Calculated properties

[DFT-PBEsol] rhombohedral BaSrHf2O6 (space group R3): compression modulus = 117 GPa
[DFT-PBEsol] ScZr4TiSi4 (space group P4/m): compression modulus = 136 GPa